First-principles data

Pd5CuZn4 (#123) | r2SCAN | colour CIELAB (L*): 80 | colour CIELAB (a*): 3 | colour CIELAB (b*): 6 | colour CIELAB (C*): 7